compound  case  functional  remark  coating-induced vacuum level shift without band bending [eV]
bare monoclinic HfO2(001)  ordered monolayer of the thiol C11H25NS (R-SH → RS* + H*, R = 11-aminoundecyl, H* on a surface anion), 2.53 molecules per nm², 2 per cell  r2SCAN+rVV10 on rev-vdW-DF2 geometries  this kind of calculation missed its lab check; such changes were mostly too negative; the surface may rebuild to a lower form  -0.71